DFT results

According to r2SCAN+U, SrFeF4 in C2/c, No. 15 has a bulk-to-shear modulus ratio of 2.55, a vl of 5.19 km s⁻¹, a transverse elastic wave velocity vt of 2.63 km s⁻¹, a mean acoustic wave velocity of 2.95 km s⁻¹, a Debye temperature (ΘD) of 361 K and a glass limit of κ_lat of 0.98 W/mK. According to r²SCAN, lithium boron nitride in P21/c, No. 14 has an electron effective mass of 0.65 m₀. According to r2SCAN+rVV10, C10H11NO4 in P-1, No. 2 has a VB1–VB2 splitting of 0.00 eV. At the r²SCAN level, TaNi14Si in P4/mmm, No. 123 shows a V/N of 11 Å³/atom. At the r²SCAN level, BaRhZn in P-6m2, No. 187 shows a principal component of the electric field gradient at the barium site of -11.7 ×10²¹ V/m², an EFG asymmetry (Ba) of 0.00, a Ba quadrupolar coupling constant CQ (absolute value) of 66.8 MHz, a highest ν_NQR(Ba) of 33.4 MHz, a principal component of the electric field gradient at the rhodium site of 4.54 ×10²¹ V/m² and an EFG asymmetry (Rh) of 0.00. At the r2SCAN+rVV10 level, LaGaBi2 in P6/mmm shows a N(EF) of 0.26 per eV per atom. According to r²SCAN, IrInGe in Pnma has an intensity reflection coefficient at 450 nm of 46 %, an intensity reflection coefficient at 550 nm of 49 %, an intensity reflection coefficient at 633 nm of 46 % and an intensity reflection coefficient at 650 nm of 47 %. At the r2SCAN+rVV10 level, CsHoCdTe3 in Cmcm shows a VB1–VB2 splitting of 0.05 eV.